| Formula | Symmetry | Theory | Result |
|---|---|---|---|
| Mg<sub>2</sub>In | #2 | r²SCAN | formation energy -0.11 eV per atom |
| CsY(BH<sub>4</sub>)<sub>4</sub> | #88 | r²SCAN | electrons per atom (filled shells, Cs 5p) 6.0; band centre from the valence band top (filled shells, Cs 5p) -5.46 eV; electrons per atom (filled shells, Y 4d) 1.6; band centre from the valence band top (filled shells, Y 4d) -1.81 eV; electrons per atom (filled shells, B 2p) 2.7; band centre from the valence band top (filled shells, B 2p) -0.81 eV |
| YFeSi2 | P21/m | r²SCAN | electrons per atom (filled shells, Y 4d) 2.3; band centre from the Fermi level (filled shells, Y 4d) -2.83 eV; electrons per atom (filled shells, Fe 3d) 7.1; band centre from the Fermi level (filled shells, Fe 3d) -1.79 eV; electrons per atom (filled shells, Si 3p) 2.9; band centre from the Fermi level (filled shells, Si 3p) -3.68 eV |
| CsBe2SbBr8 | R-3 | HSE06 | calculated least direct gap 3.61 eV; calculated band gap with spin-orbit coupling 3.21 eV; calculated least direct gap with spin-orbit coupling 3.27 eV |
| TlFeF<sub>6</sub> | #163 | r²SCAN+U | electrons per atom (filled shells, Tl 6s) 0.6; band centre from the valence band top (filled shells, Tl 6s) -5.27 eV; electrons per atom (filled shells, Tl 6p) 0.5; band centre from the valence band top (filled shells, Tl 6p) -3.06 eV; electrons per atom (filled shells, Fe 3d) 5.5; band centre from the valence band top (filled shells, Fe 3d) -5.11 eV |
| SrCu2GeSi | I4mm | r²SCAN | states at the Fermi level per eV per atom of its element (Sr 4d) 0.29; states at the Fermi level per eV per atom of its element (Cu 3d) 0.12; states at the Fermi level per eV per atom of its element (Ge 4s) 0.036; states at the Fermi level per eV per atom of its element (Ge 4p) 0.42; states at the Fermi level per eV per atom of its element (Si 3p) 0.37 |
| V6AuAs | Pm-3 | r²SCAN | largest spin moment within a sphere 1.12 μB |
| C<sub>2</sub>H<sub>12</sub>FFeN<sub>6</sub>O<sub>8</sub>S<sub>2</sub> | #15 | r²SCAN+rVV10 | mean Bader basin volume (F) 14.7 Å³ |
| SrRuPdSn<sub>2</sub> | #129 | r²SCAN | resistivity times mean free path along worst axis 30.4 ×10⁻¹⁶ Ω m² |
| YZnGe2 | I4/mmm | r²SCAN | mean Bader charge (Y) 1.63 e; mean Bader charge (Zn) 0.04 e; mean Bader charge (Ge) -0.84 e |
| NaTl<sub>2</sub>SbCl<sub>6</sub> | #14 | r²SCAN+rVV10 | electrons per atom (filled shells, Cl 3p) 5.5; band centre from the valence band top (filled shells, Cl 3p) -2.22 eV |
| Bi<sub>3</sub>SbO<sub>7</sub> | #2 | r²SCAN | bulk over shear modulus 1.83; longitudinal sound speed 4.08 km/s; transverse sound speed 2.29 km/s; mean sound speed 2.55 km/s; Debye temperature 308 K; minimum lattice thermal conductivity 0.79 W/(m K) |
| SrNiPd2In4 | R-3m | r²SCAN | permittivity at 633 nm (ε1) -5.3; permittivity at 633 nm (ε2) 13 |
| PtInGe | P4/nmm | r²SCAN | electrons per atom (filled shells, Pt 5d) 9.0; band centre from the Fermi level (filled shells, Pt 5d) -3.93 eV; electrons per atom (filled shells, In 5s) 1.1; band centre from the Fermi level (filled shells, In 5s) -6.06 eV; electrons per atom (filled shells, In 5p) 2.0; band centre from the Fermi level (filled shells, In 5p) -3.89 eV |
| Y<sub>4</sub>PtTe<sub>2</sub>S | #10 | r²SCAN+rVV10 | plasma frequency 2.43 eV; rms Fermi velocity 3.45 ×10⁵ m/s; resistivity times mean free path 30.8 ×10⁻¹⁶ Ω m²; lowest plasma frequency 2.04 eV; highest plasma frequency 2.71 eV; resistivity times mean free path along best axis 24.9 ×10⁻¹⁶ Ω m² |
| Tl<sub>2</sub>NpTe<sub>3</sub> | #12 | r²SCAN+rVV10 | formation energy -0.74 eV per atom |